First-principles data

compound, case, functional, remark, lower bound on log10 of the TiN(100):SiO2 uptake-rate ratio at 250 °C, lower bound on log10 of the TiN(100):SiO2 uptake-rate ratio at 350 °C, upper end of the estimated range of log10 of the TiN(100)-to-SiO2 uptake rate ratio at 250 °C, upper end of the estimated range of log10 of the TiN(100)-to-SiO2 uptake rate ratio at 350 °C
TiN(100) (bare) versus OH-terminated a-SiO2 at 4.1 per nm², "initial uptake of HfCl4 after the inhibitor 3-hexyne (100 Pa; a layer with a one-molecule gap in each cell wherever it stays), 10 Pa precursor partial pressure", transition-state theory on optB88-vdW//r²SCAN+rVV10 (no better than guessing on published processes), "r2SCAN+rVV10 missed its lab check on sticking probabilities; first steps on ideal surfaces, not a film's selectivity; one patch of a glass that a learned potential made; the limits are for a further step that takes 1 s or no time; the slab has a lower form; this approach missed its lab check on selectivity; uptake on TiN(100) may be too high", -8.3, -9.6, 0.0, 0.1